Computed values

* Nb3Si in I-4: DFT (r2SCAN) hyperbolic window width ΔE 0.00 eV, chroma √(a*² + b*²) 2, perceptual lightness L* 80, a* (+ red, − green) 1, colour coordinate b* 2, smallest principal value of ħω_p 1.48 eV
* La4GeAsTe2 in R-3m: DFT (r2SCAN) hyperbolic window width ΔE 0.00 eV, chroma √(a*² + b*²) 5, perceptual lightness L* 64, a* (+ red, − green) -5, colour coordinate b* 0.0, smallest principal value of ħω_p 1.82 eV
* Ta2Cr2C3 in C2/m: DFT (r2SCAN) hyperbolic window width ΔE 0.00 eV, chroma √(a*² + b*²) 4, perceptual lightness L* 77, a* (+ red, − green) 1, colour coordinate b* 4, smallest principal value of ħω_p 1.85 eV
* Sc3Ir2Cu in P-3m1: DFT (r2SCAN) hyperbolic window width ΔE 0.00 eV, chroma √(a*² + b*²) 15, perceptual lightness L* 76, a* (+ red, − green) 0.00, colour coordinate b* 15, smallest principal value of ħω_p 4.72 eV
* Pr2NdSi2 in P4/mbm: DFT (r2SCAN) hyperbolic window width ΔE 0.00 eV, chroma √(a*² + b*²) 4, perceptual lightness L* 73, a* (+ red, − green) 2, colour coordinate b* 3, smallest principal value of ħω_p 2.33 eV
* Fe3Co7 in P4/mmm: r²SCAN+rVV10 hyperbolic window width ΔE 0.00 eV, chroma √(a*² + b*²) 4, perceptual lightness L* 75, a* (+ red, − green) 2, colour coordinate b* -3, smallest principal value of ħω_p 6.75 eV
* Ta3B2 in P4/mbm: DFT (r2SCAN) hyperbolic window width ΔE 0.00 eV, chroma √(a*² + b*²) 2, perceptual lightness L* 77, a* (+ red, − green) 0.00, colour coordinate b* 2, smallest principal value of ħω_p 4.31 eV
* Ti2ZnO in Cmcm: DFT (r2SCAN) hyperbolic window width ΔE 0.00 eV, chroma √(a*² + b*²) 2, perceptual lightness L* 80, a* (+ red, − green) -2, colour coordinate b* -1, smallest principal value of ħω_p 1.12 eV
* Pd5Hg2In in I4/mmm: DFT (r2SCAN) hyperbolic window width ΔE 0.00 eV, chroma √(a*² + b*²) 6.6, perceptual lightness L* 81, a* (+ red, − green) 2, colour coordinate b* 6, smallest principal value of ħω_p 5.02 eV
* YCu2Ge2 in I4/mmm: r²SCAN+rVV10 hyperbolic window width ΔE 0.00 eV, chroma √(a*² + b*²) 4, perceptual lightness L* 75, a* (+ red, − green) 4, colour coordinate b* -1, smallest principal value of ħω_p 4.55 eV
* Ga3Ge in Fm-3m: DFT (r2SCAN) hyperbolic window width ΔE 0.00 eV, chroma √(a*² + b*²) 0.0, perceptual lightness L* 97.2, a* (+ red, − green) 0.00, colour coordinate b* 0.0, smallest principal value of ħω_p 12.23 eV
* Th2SeI2 in R-3m: DFT (r2SCAN) hyperbolic window width ΔE 0.62 eV, chroma √(a*² + b*²) 13, perceptual lightness L* 64, a* (+ red, − green) -10, colour coordinate b* 8, smallest principal value of ħω_p 0.44 eV
* Tm3Sb in P4_2/n: DFT (r2SCAN) hyperbolic window width ΔE 0.00 eV, chroma √(a*² + b*²) 8, perceptual lightness L* 72, a* (+ red, − green) 2, colour coordinate b* 8, smallest principal value of ħω_p 1.16 eV
* Tb4CoAg in F-43m: DFT (r2SCAN) hyperbolic window width ΔE 0.00 eV, chroma √(a*² + b*²) 3, perceptual lightness L* 79.9, a* (+ red, − green) 3, colour coordinate b* -2, smallest principal value of ħω_p 1.22 eV
* Hf2CuGa3 in Cm: DFT (r2SCAN) hyperbolic window width ΔE 0.00 eV, chroma √(a*² + b*²) 2, perceptual lightness L* 74, a* (+ red, − green) 2, colour coordinate b* -1, smallest principal value of ħω_p 3.00 eV
* Ta2N (ditantalum nitride) in P-31m: r²SCAN+rVV10 hyperbolic window width ΔE 0.00 eV, chroma √(a*² + b*²) 4, perceptual lightness L* 77, a* (+ red, − green) -1, colour coordinate b* 4, smallest principal value of ħω_p 3.30 eV
* CaCu6Ge2 in P4/mmm: DFT (r2SCAN) hyperbolic window width ΔE 0.00 eV, chroma √(a*² + b*²) 4, perceptual lightness L* 80.9, a* (+ red, − green) 2, colour coordinate b* 3, smallest principal value of ħω_p 5.13 eV
* Sc4CoNi2 in I4/mmm: DFT (r2SCAN) hyperbolic window width ΔE 0.00 eV, chroma √(a*² + b*²) 2, perceptual lightness L* 69.9, a* (+ red, − green) 1, colour coordinate b* -1, smallest principal value of ħω_p 2.51 eV
* Ti2Nb5Mo4 in I4/mmm: DFT (r2SCAN) hyperbolic window width ΔE 0.00 eV, chroma √(a*² + b*²) 2, perceptual lightness L* 81, a* (+ red, − green) 1, colour coordinate b* 1, smallest principal value of ħω_p 4.19 eV
* B2 indium monotelluride: r²SCAN+rVV10 hyperbolic window width ΔE 0.00 eV, chroma √(a*² + b*²) 29, perceptual lightness L* 67.2, a* (+ red, − green) 21, colour coordinate b* -20, smallest principal value of ħω_p 6.50 eV
* Pd6Ag3Sb in P21/m: DFT (r2SCAN) hyperbolic window width ΔE 0.00 eV, chroma √(a*² + b*²) 5.9, perceptual lightness L* 82, a* (+ red, − green) -1, colour coordinate b* 6, smallest principal value of ħω_p 3.41 eV
* Fe2CoAl in F-43m: DFT (r2SCAN) hyperbolic window width ΔE 0.00 eV, chroma √(a*² + b*²) 5, perceptual lightness L* 80.5, a* (+ red, − green) -3, colour coordinate b* 4, smallest principal value of ħω_p 6.35 eV
* NiPdTe in P4/nmm: DFT (r2SCAN) hyperbolic window width ΔE 0.00 eV, chroma √(a*² + b*²) 7.1, perceptual lightness L* 72, a* (+ red, − green) 7, colour coordinate b* 1, smallest principal value of ħω_p 4.12 eV
* InTa3N4 in Pm-3m: DFT (r2SCAN) hyperbolic window width ΔE 0.00 eV, chroma √(a*² + b*²) 13, perceptual lightness L* 95, a* (+ red, − green) -3, colour coordinate b* 13, smallest principal value of ħω_p 7.73 eV